Computed values

## gas-phase reaction SnH2(AsH3) → SnH2 + AsH3
CCSD(T)//PBE0-D3(BJ) results
remark: not checked against measurements
bond dissociation enthalpy at 298 K: 47.8 kJ mol⁻¹

## β-Ga$_2$O$_3$ [No. 12], oxygen monovacancy, charge +1, spin 1/2, on the O site with 3 Ga at a mean 1.91 Å, about Cs symmetry, nucleus: O with 3 Ga at 1.85 to 1.90 Å, 3.47 Å from the atom with the most spin, mean of 2 alike
r2SCAN on HSE06 geometries results
remark: this charge is never the stable one
C$_Q$(¹⁷O): 6.88 MHz
Voronoi spin population of the atom: 0.019 electrons